First-principles data

Within r2SCAN on r2SCAN+rVV10 geometries, a surface Ti atom (bonded to 5 O, and to O of the adsorbate; 1.5 Å below the adsorbate-free surface's top heavy atom) beside the adsorbed product of the step O-TiBr3* + H2O → O-TiBr2(OH)* + HBr (earlier: TiBr4 binds at O-H and loses Br as HBr) on OH-terminated anatase TiO2(001) (4.7 terminal OH nm⁻²) (coverage 0.78 per nm²) (remark: the real surface's full reconstruction is left out; the product may have lower forms; less sure, as electrons probably drifted into a level that the hole pulls down) is found to have a Bader charge on core-ionised Ti, counting the hole's positive charge of 2.13 e.

A surface Ti atom (bonded to 8 Si, and to N of the adsorbate; 0.1 Å above the adsorbate-free surface's top heavy atom; one of 2 alike) beside intact adsorbed HfCp(NMe2)3 on pristine (001) facet of C54-type TiSi2 (coverage 0.64 per nm²) was studied in r2SCAN on r2SCAN+rVV10 geometries (remark: the thin slab distorts; the surface is metastable, as it has a lower form; partly dissociated, with a bond stretched by over 18%; at best metastable, as a reacted form is lower), where its Bader effective charge of titanium in the ground state equals 1.39 e and its Bader charge on core-ionised Ti, counting the hole's positive charge equals 0.98 e.

Within r2SCAN on r2SCAN+rVV10 geometries, a surface Ti atom (bonded to 9 Ti, and to C of the adsorbate; level with the adsorbate-free surface's top heavy atom) beside reacted SiMe3(NMe2) (split into C5H14NSi (on Ti) and H (on Ti)) on adsorbate-free Ti(0001) (coverage 0.84 per nm²) (remark: other products may be lower) is found to have a Bader effective charge of titanium in the ground state of 0.12 e and a Bader charge on core-ionised Ti, counting the hole's positive charge of -0.56 e.